Calculated properties

[HSE06 ΔSCF on r²SCAN+rVV10 geometries] Si0.5Ge0.5(100)-(2×1), with one H on each dimer atom, Cl atom (bonded to Ge of the surface) of reacted Cl2 (split into Cl (on Ge) and Cl (on Si)), coverage 0.82 per nm² (remark: not checked against measurements; one random arrangement of the alloy; other products may be lower): BE(Cl 2p3/2) − BE(Cl 2p3/2, Cl bonded to Cl in Cl2 gas) = -4.65 eV
[ωB97M-V without VV10//ωB97X-D3(BJ)] gaseous B(OiPr)2, name: diisopropoxoboron: dipole moment μ = 1.05 D
[LAK on r²SCAN geometries] non-crystalline In–Ga–Zn oxide with [In]:[Ga]:[Zn] = 3:1:2, Ga atom (bonded to 4 O at 1.84 to 1.89 Å), quenched structure 2, no defects (remark: such values missed their lab check; a learned potential made the glass): ⁷¹Ga C_Q = 27.5 MHz
[r²SCAN-D4//ωB97X-D3(BJ)] gas-phase DEA channel Ru(CO)3(PF3) + e⁻ → Ru(CO)3⁻ + PF3 (remark: not checked against measurements): thermodynamic energy threshold E_thr at 0 K = -0.24 eV
[CCSD(T)//PBE0-D3(BJ)] gas-phase reaction NiCl2 + SiH4 → NiHCl + SiH3Cl (remark: not checked against measurements; the program warned about an electronic state; a large T1 diagnostic): enthalpy of reaction at 298 K = 49.9 kJ/mol
[PBEsol on r²SCAN+rVV10 geometries] freestanding anatase-phase (I41/amd) TiO2 nanosheet with (100) faces and 12 cation layers, zero adsorbate coverage (remark: not checked against measurements): surface energy γ (mean of both faces) = 0.7 J m⁻², absolute electrostatic potential energy difference between the vacuum regions on either side of the slab = 0.02 eV
[LAK on r²SCAN geometries] InGaZnO4 in a low-density amorphous state at 4.75 g/cm³, O atom (bonded to 1 In, 1 Ga and 2 Zn at 1.84 to 2.20 Å), quenched structure 1, no defects (remark: such values missed their lab check; a learned potential made the glass): electric quadrupole coupling constant C_Q of the O-17 nucleus = 4.03 MHz
[scalar-relativistic PBE0] H–V pair (neutral atoms, isolated), lowest potential curve found, separated-atom asymptote set to zero (remark: not checked against measurements): interaction energy ΔE_int at 0.05 Å = 4680.4 eV, interaction energy ΔE_int at 0.07 Å = 2980.6 eV, interaction energy ΔE_int at 0.1 Å = 1775.3 eV, interaction energy ΔE_int at 0.125 Å = 1257.8 eV, interaction energy ΔE_int at 0.15 Å = 939.5 eV, interaction energy ΔE_int at 0.2 Å = 577.6 eV
[LDA on r²SCAN geometries] CuZn (Pm-3m), (112) antiphase boundary, displacement vector 1/2[11-1] (remark: the same calculation in r2SCAN missed its lab check): planar fault energy = 127 mJ/m²
[r²SCAN+rVV10//rev-vdW-DF2] the reaction CH3CH(C)NCHCNC* → CH3CH(C)NCHC* + CN* on Ni(111) (remark: the same calculation in rev-vdW-DF2 missed its lab check): barrier height from the adsorbed reactant to the transition state = 0.60 eV
[r²SCAN+rVV10] amorphous HfO2 with 6.7 F per nm², ligand transfer F* + Zn(CH3)2 → CH3* + ZnF(CH3), which hands CH3 to a top Hf atom (originally bonded to 5 F and 1 O), 1.19 nm² cell (remark: this method missed its lab check on barriers; a higher saddle may lie on the way; a lower path may exist; one patch of a glass that a learned potential made; the barrier may be largely the molecule's release from another site; the surface is metastable, as it has a lower form): reaction barrier with respect to the adsorbed reactant = 1.26 eV, E_TS − E_separated reactants = 0.22 eV, backward barrier from the adsorbed product state = 0.22 eV, overall barrier including desorption (largest rise from any state to a later one) = 2.21 eV
[transition-state theory on optB88-vdW//r²SCAN+rVV10 (no better than guessing on published processes)] bare Cu(111) versus methylated amorphous SiO2 (a model of SiOCH), with 2.8 Si-CH3 and 1.4 OH per nm², initial uptake of tricarbonyl(2,3-dimethylbutadiene)ruthenium after the inhibitor butanethiol (100 Pa; a full layer wherever it stays), precursor at 10 Pa (remark: r2SCAN+rVV10 missed its lab check on sticking probabilities; first steps on ideal surfaces, not a film's selectivity; one patch of a glass that a learned potential made; the slab may have a lower form; this approach missed its lab check on selectivity; uptake on Cu(111) is rough; uptake on SiOCH may be too low): log10[uptake rate on Cu(111) / uptake rate on SiOCH] at 150 °C = -43.6